Calculated properties

Crystal; Case; Functional; Remark; Lowest-formation-energy charge state at the VBM of orthorhombic Hf₀.₅Zr₀.₅O₂ [e]; Stable charge state (EF at CBM of orthorhombic Hf₀.₅Zr₀.₅O₂) [e]
O vacancy in the interfacial region of orthorhombic Hf₀.₅Zr₀.₅O₂(100) on amorphous SiO₂; distance from interface 1 into o-Hf₀.₅Zr₀.₅O₂: 1.8 Å, site bonded to 2 hafnium and 1 zirconium atoms; hybrid DFT (HSE06); "one site in one model; shallow levels aren't counted; the defect moves or rebonds away from this site"; 2; -2